formula  symmetry  case  functional  remark  result
MnFeNi2  I-4m2, #119  (100) slab, 3.5 Å slab  DFT (LDA)  not the ground state  electron work function 4.56 eV
BaSrTi2O6  P4mm, #99  V(O)^0 (site 2 of 4), 30-atom simulation cell  DFT-PBEsol  -  mean outward displacement of first-shell atoms from the defect site 0.100 Å; maximum displacement of a host atom from its unrelaxed position 0.174 Å